First-principles data

## hydroxylated α-cristobalite SiO2(101) (single silanols, 4.9 OH/nm²), band of the symmetric C-H stretch of CH3 bonded to N (2 modes per cell) at the reacting site after the step O-SiMe3* + Sn(NMe2)4 → O-Sn(NMe2)3* + SiMe3(NMe2) (earlier: SiMe3(NMe2) binds at O-H and loses NMe2 as HNMe2), 1.6 nm² cell
r2SCAN+rVV10 results
remark: such values missed their lab check in r2SCAN+rVV10; the product may have lower forms
lowest harmonic frequency in the band: 2963 cm-1
harmonic vibrational frequency of the band's highest mode: 2973 cm-1